{"formula": "amorphous Si2N2O substrate exposing 1.7 NH2, 3.4 OH and 3.4 NH sites per square nanometer", "case": "reaction O-H* + Ru(EtCp)2 → O-Ru(EtCp)* + EtCpH (Ru(EtCp)2 = bis(ethylcyclopentadienyl)ruthenium), 1.18 nm² cell, gas at 10 Pa", "xc": "transition-state theory on r2SCAN+rVV10", "remark": "this method missed its lab check on sticking probabilities; its edge-sharing tetrahedra may be unusually reactive; one patch of a glass that a learned potential made; the slab has a lower form", "log10 of the net rate per site in s⁻¹, ignoring competing reactions (150 °C)": -20.4, "log10 of the net rate per site in s⁻¹, ignoring competing reactions (250 °C)": -15.6, "log10 of the net rate per site in s⁻¹, ignoring competing reactions (350 °C)": -12.4, "log10 of the net rate per site in s⁻¹, ignoring competing reactions (450 °C)": -10.2}
{"formula": "a-Si3N4 with an areal density of 4.3 per nm² for NH2 and 4.3 per nm² for NH", "case": "reaction Mo(CO)6 → MoC6O6(NH2)* (in which the surface's Si-N bond parts, with what it took from the surface in brackets) at a full inhibitor layer of hexafluoroacetylacetone (enol) (bound by Hhfac + NH2* → C5HO2F6* + NH3; 1.7 per nm²), 1.16 nm² cell, gas at 10 Pa", "xc": "transition-state theory on ωB97M-V//r2SCAN+rVV10", "remark": "not checked against measurements; its edge-sharing tetrahedra may be unusually reactive; one patch of a glass that a learned potential made; the product can fall back, so it assumes a further step that takes 1 s; the slab has a lower form; with estimated vibrations", "log10 of the net rate per site in s⁻¹, ignoring competing reactions (150 °C)": -18.2, "log10 of the net rate per site in s⁻¹, ignoring competing reactions (250 °C)": -14.9, "log10 of the net rate per site in s⁻¹, ignoring competing reactions (350 °C)": -14.1}
{"formula": "a-HfO2 slab with 6.7 surface OH per nm²", "case": "reaction Hf(NEtMe)4 → HfC12H32N4(H)* (in which the surface's O-H bond parts, with what it took from the surface in brackets; Hf(NEtMe)4 = tetrakis(ethylmethylamido)hafnium) at a full inhibitor layer of butylphosphonic acid (bound by BuPO3H2 + OH* → PC4H10O3* + H2O; 3.3 per nm²), 1.19 nm² cell, gas at 10 Pa", "xc": "transition-state theory on optB88-vdW//r2SCAN+rVV10", "remark": "not checked against measurements; an unconfirmed saddle; one patch of a glass that a learned potential made; the product can fall back, so it assumes a further step that takes 1 s; with estimated vibrations", "log10 of the net rate per site in s⁻¹, ignoring competing reactions (150 °C)": -15.1, "log10 of the net rate per site in s⁻¹, ignoring competing reactions (250 °C)": -16.1, "log10 of the net rate per site in s⁻¹, ignoring competing reactions (350 °C)": -16.8}
{"formula": "Cu (111), bare", "case": "reaction [C5H7O2]* + HfI4 → I* + [C5H7O2]HfI3* at a full inhibitor layer of acetylacetone (enol) (bound by Hacac → C5H7O2* + ½ H2; 2.7 per nm²), 1.48 nm² cell, gas at 10 Pa", "xc": "transition-state theory on rev-vdW-DF2//r2SCAN+rVV10", "remark": "not checked against measurements; a product has no bond to the surface, and might desorb; from a constrained structure, not a true saddle; the top may be a constrained point on the way into the layer; with estimated vibrations", "log10 of the net rate per site in s⁻¹, ignoring competing reactions (150 °C)": -1.4, "log10 of the net rate per site in s⁻¹, ignoring competing reactions (250 °C)": -1.6, "log10 of the net rate per site in s⁻¹, ignoring competing reactions (350 °C)": -1.6}
{"formula": "bare Ru(0001)", "case": "reaction [C4H7O]* + Ru(tmm)(CO)3 → [C4H7O]Ru(tmm)(CO)2* + CO (Ru(tmm)(CO)3 = tricarbonyl(trimethylenemethane)ruthenium) at a full inhibitor layer of butanal (bound by butanal → C4H7O* + ½ H2; 3.8 per nm²), 1.57 nm² cell, gas at 10 Pa", "xc": "transition-state theory on r2SCAN+rVV10", "remark": "not checked against measurements; from a constrained structure, not a true saddle; with estimated vibrations", "log10 of the net rate per site in s⁻¹, ignoring competing reactions (150 °C)": -21.7, "log10 of the net rate per site in s⁻¹, ignoring competing reactions (250 °C)": -17.8, "log10 of the net rate per site in s⁻¹, ignoring competing reactions (350 °C)": -15.1}
{"formula": "H/Si(100)-(2×1) at one H per dimer atom", "case": "reaction Si-H* + SiH2I2 → Si-SiH2I* + HI, 1.18 nm² cell, gas at 10 Pa", "xc": "transition-state theory on ωB97M-V//r2SCAN+rVV10", "remark": "r2SCAN+rVV10 missed its lab check on sticking probabilities; an upper limit; other bonds change too; the saddle may be that of another motion; with estimated vibrations", "log10 of the net rate per site in s⁻¹, ignoring competing reactions (150 °C)": -15.1, "log10 of the net rate per site in s⁻¹, ignoring competing reactions (250 °C)": -12.2, "log10 of the net rate per site in s⁻¹, ignoring competing reactions (350 °C)": -10.3, "log10 of the net rate per site in s⁻¹, ignoring competing reactions (450 °C)": -8.8}
{"formula": "a-Al2O3 slab with 7.2 surface OH per nm²", "case": "reaction O-H* + HfCl4 → O-HfCl3* + HCl at a full inhibitor layer of bis(dimethylamino)dimethylsilane (bound by SiMe2(NMe2)2 + H* → SiC4H12N* + C2H7N; 1.8 per nm²), 1.11 nm² cell, gas at 10 Pa", "xc": "transition-state theory on optB88-vdW//r2SCAN+rVV10", "remark": "not checked against measurements; a lower path may exist; from a constrained structure, not a true saddle; one patch of a glass that a learned potential made; the separated products may be too high; the slab has a lower form; the top may be a constrained point on the way into the layer; with estimated vibrations", "log10 of the net rate per site in s⁻¹, ignoring competing reactions (150 °C)": 2.4, "log10 of the net rate per site in s⁻¹, ignoring competing reactions (250 °C)": 2.1, "log10 of the net rate per site in s⁻¹, ignoring competing reactions (350 °C)": 1.8}
{"formula": "a-Ta2O5 slab with 4.7 surface OH per nm²", "case": "reaction BuPO3H2 → O2P(OH)Bu* + H* (by O-H scission; BuPO3H2 = butylphosphonic acid), 1.27 nm² cell, gas at 10 Pa", "xc": "transition-state theory on ωB97M-V//r2SCAN+rVV10", "remark": "r2SCAN+rVV10 missed its lab check on sticking probabilities; one patch of a glass that a learned potential made; the product can fall back, so it assumes a further step that takes 1 s; the slab has a lower form; with estimated vibrations", "log10 of the net rate per site in s⁻¹, ignoring competing reactions (150 °C)": -3.7, "log10 of the net rate per site in s⁻¹, ignoring competing reactions (250 °C)": -2.9, "log10 of the net rate per site in s⁻¹, ignoring competing reactions (350 °C)": -2.4, "log10 of the net rate per site in s⁻¹, ignoring competing reactions (450 °C)": -3.5}
{"formula": "Mo (110), bare", "case": "reaction [C5H7O2]* + MoO2Cl2 → Cl* + [C5H7O2]MoO2Cl* at a full inhibitor layer of acetylacetone (enol) (bound by Hacac → C5H7O2* + ½ H2; 3.3 per nm²), 1.54 nm² cell, gas at 10 Pa", "xc": "transition-state theory on r2SCAN+rVV10", "remark": "not checked against measurements; an unconfirmed saddle; the adsorbed precursor is ionized, so this holds only at about one per cell; the product can fall back, so it assumes a further step that takes 1 s; with estimated vibrations", "log10 of the net rate per site in s⁻¹, ignoring competing reactions (250 °C)": -10.9, "log10 of the net rate per site in s⁻¹, ignoring competing reactions (400 °C)": -11.7, "log10 of the net rate per site in s⁻¹, ignoring competing reactions (550 °C)": -12.1}
{"formula": "a-SiO2 slab with 4.1 surface OH per nm²", "case": "reaction O-H* + HfCl4 → O-HfCl3* + HCl at a full inhibitor layer of 1,3-diisopropylimidazol-2-ylidene (bound by IiPr + H* → C9H17N2*; 0.7 per nm²), 1.45 nm² cell, gas at 10 Pa", "xc": "transition-state theory on ωB97M-V//r2SCAN+rVV10", "remark": "not checked against measurements; one patch of a glass that a learned potential made; the slab has a lower form; with estimated vibrations", "log10 of the net rate per site in s⁻¹, ignoring competing reactions (150 °C)": -1.6, "log10 of the net rate per site in s⁻¹, ignoring competing reactions (250 °C)": 1.2, "log10 of the net rate per site in s⁻¹, ignoring competing reactions (350 °C)": 3.1}
{"formula": "W (110), bare", "case": "reaction [C4H10O3P]* + Mo(PhEt)2 → [C4H10O3P]Mo(PhEt)* + PhEt (Mo(PhEt)2 = bis(ethylbenzene)molybdenum) at a full inhibitor layer of butylphosphonic acid (bound by BuPO3H2 → PC4H10O3* + ½ H2; 5.4 per nm²), less one molecule per cell,, 1.48 nm² cell, gas at 10 Pa", "xc": "transition-state theory on r2SCAN+rVV10", "remark": "not checked against measurements; from a constrained structure, not a true saddle; the reference layer relaxed to a lower form; with estimated vibrations", "log10 of the net rate per site in s⁻¹, ignoring competing reactions (150 °C)": -33.2, "log10 of the net rate per site in s⁻¹, ignoring competing reactions (250 °C)": -27.5, "log10 of the net rate per site in s⁻¹, ignoring competing reactions (350 °C)": -23.5}
{"formula": "hydroxylated m-ZrO2(-111) with 4.5 bridging OH/nm²", "case": "reaction O-H* + MoO2Cl2 → O-MoO2Cl* + HCl at a full inhibitor layer of trimethoxy(propyl)silane (bound by Si(nPr)(OMe)3 + H* → SiC5H13O2* + CH4O; 2.3 per nm²), 1.33 nm² cell, gas at 10 Pa", "xc": "transition-state theory on rev-vdW-DF2//r2SCAN+rVV10", "remark": "not checked against measurements; no saddle was found; other bonds change too; the products lie above the transition state; with estimated vibrations", "log10 of the net rate per site in s⁻¹, ignoring competing reactions (250 °C)": -10.0, "log10 of the net rate per site in s⁻¹, ignoring competing reactions (400 °C)": -7.8, "log10 of the net rate per site in s⁻¹, ignoring competing reactions (550 °C)": -6.3}
{"formula": "H/Ge(100)-(2×1) at one H per dimer atom", "case": "reaction Ge-H* + Ge2H6 → Ge-GeH2(GeH3)* + H2, 1.28 nm² cell, gas at 10 Pa", "xc": "transition-state theory on r2SCAN+rVV10", "remark": "this method missed its lab check on sticking probabilities; a lower path may exist", "log10 of the net rate per site in s⁻¹, ignoring competing reactions (150 °C)": -16.5, "log10 of the net rate per site in s⁻¹, ignoring competing reactions (250 °C)": -13.2, "log10 of the net rate per site in s⁻¹, ignoring competing reactions (350 °C)": -11.0, "log10 of the net rate per site in s⁻¹, ignoring competing reactions (450 °C)": -9.4}
{"formula": "clean TiN(100) surface", "case": "reaction MoO2Cl2 → MoO2Cl* + Cl* at a full inhibitor layer of benzenethiol (bound by PhSH → C6H5S* + ½ H2; 2.8 per nm²), 1.78 nm² cell, gas at 10 Pa", "xc": "transition-state theory on optB88-vdW//r2SCAN+rVV10", "remark": "not checked against measurements; from a constrained structure, not a true saddle; the inhibitors move aside, over an unknown barrier; the product can fall back, so it assumes a further step that takes 1 s; with estimated vibrations", "log10 of the net rate per site in s⁻¹, ignoring competing reactions (250 °C)": 4.2, "log10 of the net rate per site in s⁻¹, ignoring competing reactions (400 °C)": 2.9, "log10 of the net rate per site in s⁻¹, ignoring competing reactions (550 °C)": -0.1}